First-principles data

## BaPb2F5I (P4/nmm), (100) surface, 9.0 Å film
DFT (PBEsol) results
surface energy: 0.49 J/m^2

## (11-20)-oriented Cu2Ni3Ru2 surface (R3m, no. 160), thickness t = 3.9 Å
r2SCAN meta-GGA results
remark: doubtful
surface energy: 2.32 J/m^2